{"compound": "eta-carbide-type Ti4Cu2O", "system": "germanium substitutional on copper (Ge_Cu), 1 of 8 replaced", "method": "r2SCAN+D3(BJ)", "substitution energy E_sub [eV]": -0.94}
{"compound": "Li4Ba3Bi4", "space_group": "No. 12", "system": "antimony substitutional on bismuth (Sb_Bi) (6-fold site), 1 of 12 replaced", "method": "vdW-DF3-opt2", "remark": "doubtful: it includes the strain energy of another functional's geometry", "substitution energy E_sub [eV]": -0.28}
{"compound": "CaFe6Ge6", "space_group": "No. 191", "system": "ruthenium substitutional on iron (Ru_Fe), 1 of 18 replaced", "method": "hybrid DFT (HSE06)", "remark": "doubtful: it includes the strain energy of another functional's geometry", "substitution energy E_sub [eV]": -1.38}
{"compound": "Nb3Ni5Sb5", "space_group": "P1", "system": "Mo substituting for Nb (site 1 of 2), 1 in 6", "method": "hybrid DFT (HSE06)", "substitution energy E_sub [eV]": 1.81}
{"compound": "La9Al3O2", "space_group": "No. 164", "system": "fluorine substitutional on oxygen (F_O), 1 of 4 replaced", "method": "r2SCAN+D3(BJ)-ATM", "substitution energy E_sub [eV]": 0.85}
{"compound": "ScHfZr2", "space_group": "No. 123", "system": "tantalum substitutional on hafnium (Ta_Hf), 1 of 8 replaced", "method": "SevenNet-l3i5 (machine-learned potential)", "substitution energy E_sub [eV]": 0.53}
{"compound": "In2Ga4P5As", "space_group": "R3", "system": "S substituting for P (next to 4 Ga), 1 in 10", "method": "PBEsol+D3(BJ)", "remark": "doubtful: it includes the strain energy of another functional's geometry", "substitution energy E_sub [eV]": 0.17}
{"compound": "La2Zn3AlGe4", "space_group": "C222", "system": "Si substituting for Ge (site 1 of 3), 1 in 12", "method": "PET-OMat-S (machine-learned potential)", "substitution energy E_sub [eV]": 0.17}
{"compound": "α-PbO2-type stannic oxide", "system": "lutetium substitutional on tin (Lu_Sn), 1 of 8 replaced", "method": "hybrid DFT (HSE06)", "remark": "doubtful: it includes the strain energy of another functional's geometry", "substitution energy E_sub [eV]": -1.95}
{"compound": "dicalcium aluminate", "space_group": "No. 46", "system": "zirconium substitutional on calcium (Zr_Ca), 1 of 8 replaced", "method": "hybrid DFT (HSE06)", "substitution energy E_sub [eV]": 3.23}
{"compound": "A15 V3Ge", "space_group": "No. 223", "system": "indium substitutional on vanadium (In_V), 1 of 24 replaced", "method": "hybrid DFT (HSE06)", "substitution energy E_sub [eV]": 1.28}
{"compound": "BaPt2In", "space_group": "No. 194", "system": "rubidium substitutional on barium (Rb_Ba), 1 of 8 replaced", "method": "hybrid DFT (HSE06)", "substitution energy E_sub [eV]": 1.91}
{"compound": "montebrasite (LiHAlPO5)", "system": "germanium substitutional on phosphorus (Ge_P), 1 of 4 replaced", "method": "hybrid DFT (HSE06)", "substitution energy E_sub [eV]": 5.87}
{"compound": "SrCaSi4", "space_group": "No. 164", "system": "sodium substitutional on calcium (Na_Ca), 1 of 4 replaced", "method": "WC", "remark": "doubtful: it includes the strain energy of another functional's geometry", "substitution energy E_sub [eV]": 1.39}
{"compound": "Cd2Zn2S3Se", "space_group": "No. 38", "system": "iodine substitutional on sulfur (I_S) (site 2 of 2), 1 of 12 replaced", "method": "hybrid DFT (HSE06)", "remark": "doubtful: it includes the strain energy of another functional's geometry", "substitution energy E_sub [eV]": 2.04}
{"compound": "BaAu2Sn", "space_group": "No. 166", "system": "copper substitutional on gold (Cu_Au), 1 of 16 replaced", "method": "hybrid DFT (HSE06)", "substitution energy E_sub [eV]": 0.43}
{"compound": "Ti3TaIn2", "space_group": "No. 123", "system": "vanadium substitutional on tantalum, 1 of 4 replaced", "method": "DFT-PBEsol", "substitution energy E_sub [eV]": 0.10}
{"compound": "Ti5Ru4Ga", "space_group": "No. 123", "system": "tin substitutional on gallium (Sn_Ga), 1 of 4 replaced", "method": "r2SCAN+SOC", "remark": "doubtful: it includes the strain energy of another functional's geometry", "substitution energy E_sub [eV]": 1.25}
{"compound": "LuAuAl", "space_group": "No. 157", "system": "hafnium substitutional on lutetium (Hf_Lu), 1 of 9 replaced", "method": "vdW-DF2", "remark": "doubtful: it includes the strain energy of another functional's geometry", "substitution energy E_sub [eV]": 0.93}
{"compound": "GaAl2N2As", "space_group": "No. 156", "system": "mercury substitutional on aluminum (Hg_Al) (site 3 of 4), 1 of 16 replaced", "method": "DFT-PBEsol", "remark": "doubtful", "substitution energy E_sub [eV]": 3.29}
{"compound": "Li7TaO6", "space_group": "No. 146", "system": "selenium substitutional on oxygen (Se_O) (6-fold site), 1 of 24 replaced", "method": "DFT (r2SCAN)", "substitution energy E_sub [eV]": 4.33}
{"compound": "Sn2Ge5", "space_group": "No. 2", "system": "silicon substitutional on germanium (Si_Ge) (site 2 of 5), 1 of 20 replaced", "method": "OFR2", "remark": "doubtful: it includes the strain energy of another functional's geometry", "substitution energy E_sub [eV]": 0.10}
{"compound": "Y3ScAl4", "space_group": "No. 123", "system": "zinc substitutional on aluminum (Zn_Al) (8-fold site), 1 of 16 replaced", "method": "DFT-PBEsol", "substitution energy E_sub [eV]": 0.03}
{"compound": "Mo6SnSe8", "space_group": "No. 148", "system": "gallium substitutional on tin (Ga_Sn), 1 of 4 replaced", "method": "DFT (r2SCAN)", "substitution energy E_sub [eV]": 0.23}